transition-state theory on rev-vdW-DF2//r²SCAN+rVV10 predicts that the reaction [C11H19O2]* + HfCp(NMe2)3 → NMe2* + [C11H19O2]Hf(C5H5)(NMe2)2 (HfCp(NMe2)3 = (cyclopentadienyl)tris(dimethylamido)hafnium) at a full inhibitor layer of 2,2,6,6-tetramethyl-3,5-heptanedione (enol) (bound by Hthd + NH2* → C11H19O2* + NH3; 1.7 per nm²) on amorphous Si3N4, surface groups: 4.3 NH2/nm² + 4.3 NH/nm² (in-plane cell area 1.16 nm², pressure of the gas 10 Pa) (remark: not checked against measurements; from a constrained structure, not a true saddle; its edge-sharing tetrahedra may be unusually reactive; one patch of a glass that a learned potential made; the slab has a lower form; with estimated vibrations) has a log10 k_fwd (k_fwd in s⁻¹, adsorbed reactant) at 250 °C of -63.0. transition-state theory on optB88-vdW//r²SCAN+rVV10 gives the reaction [C6H13S]* + HfCl4 → Cl* + [C6H13S]HfCl3 at a full inhibitor layer of hexanethiol (bound by HexSH → C6H13S* + ½ H2; 6.1 per nm²), less one molecule per cell, on clean W(110) (in-plane cell area 1.48 nm², pressure of the gas 10 Pa) (remark: not checked against measurements; from a constrained structure, not a true saddle; the reference layer relaxed to a lower form; the top may be a constrained point on the way into the layer; with estimated vibrations) a log10 k_fwd (k_fwd in s⁻¹, adsorbed reactant) at 250 °C of -10.9. transition-state theory on optB88-vdW//r²SCAN+rVV10 gives the reaction RuCp2 → C10H9Ru* + H* (by C-H scission, with the H going to the surface's N; RuCp2 = bis(cyclopentadienyl)ruthenium) at a full inhibitor layer of butylphosphonic acid (bound by BuPO3H2 → PC4H10O3* + ½ H2; 5.6 per nm²) on TiN (100), bare (in-plane cell area 1.78 nm², pressure of the gas 10 Pa) (remark: not checked against measurements; a surface atom is drawn up, over an unknown barrier; from a constrained structure, not a true saddle; its electronic state is in doubt; with estimated vibrations) a log10 k_fwd (k_fwd in s⁻¹, adsorbed reactant) at 250 °C of -127.6. transition-state theory on optB88-vdW//r²SCAN+rVV10 gives the reaction O-H* + HfCp2Cl2 → O-Hf(C5H5)Cl2* + CpH (HfCp2Cl2 = dichlorobis(cyclopentadienyl)hafnium) at a full inhibitor layer of (dimethylamino)trimethylsilane (bound by SiMe3(NMe2) + H* → SiC3H9* + C2H7N; 2.8 per nm²) on amorphous SiO2 with 4.1 OH per nm² (1.45 nm² cell, gas at 10 Pa) (remark: not checked against measurements; a higher saddle may lie on the way; a spectator ligand has slipped on or left its metal; one patch of a glass that a learned potential made; the slab has a lower form; with estimated vibrations) a log10 k_fwd (k_fwd in s⁻¹, adsorbed reactant) at 250 °C of -25.2. transition-state theory on rev-vdW-DF2//r²SCAN+rVV10 gives the reaction [C5HF6O2]* + MoCl5 → Cl* + [C5HF6O2]MoCl4 at a full inhibitor layer of hexafluoroacetylacetone (enol) (bound by Hhfac + OH* → C5HO2F6* + H2O; 2.7 per nm²), less one molecule per cell, on amorphous Al2O3 with 7.2 OH per nm² (1.11 nm² cell, gas at 10 Pa) (remark: not checked against measurements; from a constrained structure, not a true saddle; one patch of a glass that a learned potential made; the slab has a lower form; the true top may be higher; with estimated vibrations) a log10 k_fwd (k_fwd in s⁻¹, adsorbed reactant) at 400 °C of 3.8. transition-state theory on rev-vdW-DF2//r²SCAN+rVV10 predicts that the reaction Hf(NMe2)4 → Hf(NMe2)3* + NMe2* (Hf(NMe2)4 = tetrakis(dimethylamido)hafnium) at a full inhibitor layer of butanethiol (bound by BuSH → C4H9S* + ½ H2; 5.7 per nm²), less one molecule per cell, on clean Ru(0001) (in-plane cell area 1.57 nm², pressure of the gas 10 Pa) (remark: not checked against measurements; from a constrained structure, not a true saddle; with estimated vibrations) has a log10 k_fwd (k_fwd in s⁻¹, adsorbed reactant) at 250 °C of -42.6. transition-state theory on rev-vdW-DF2//r²SCAN+rVV10 gives the reaction [C2H5S]* + HfCl4 → Cl* + [C2H5S]HfCl3 at a full inhibitor layer of ethanethiol (bound by EtSH + OH* → C2H5S* + H2O; 3.3 per nm²) on amorphous HfO2 film surface with an areal OH density of 6.7/nm² (in-plane cell area 1.19 nm², pressure of the gas 10 Pa) (remark: not checked against measurements; from a constrained structure, not a true saddle; one patch of a glass that a learned potential made; the constraint may raise the top; the products lie above the transition state; with estimated vibrations) a log10 k_fwd (k_fwd in s⁻¹, adsorbed reactant) at 250 °C of 5.0.